| Formula | Symmetry | System | Theory | ρ(300 K) [uOhm cm] |
|---|---|---|---|---|
| cubic SrAg4In | F-43m | constrained to the SrPt4In lattice | r2SCAN meta-GGA | 18 |